First-principles data

Sr2MnTeO6 (C2/m) / r²SCAN+U / net moment 0.00 μB/atom
olivine-type Ca2SnS4 / r²SCANh / net moment 0.00 μB/atom
SrB2O4 (Pbcn) / r²SCAN / net moment 0.00 μB/atom
NiAs-type manganese antimonide / PBE / net moment 1.59 μB/atom; vs experiment: saturation moment per atom 1.75 μB (NiAs type, extrapolated to 0 K)
CaFeN2 (I-42d) / PBE / net moment 0.00 μB/atom
Zr4SiTe2Cl2 (I4/mmm) / r²SCAN+rVV10 (remark: the magnetic order is undecided) / net moment 0.25 μB/atom
CaCdO2 (Cmmm) / HSE06 / net moment 0.00 μB/atom
Co3OF4 (Cmcm) / r²SCAN+U / net moment 0.00 μB/atom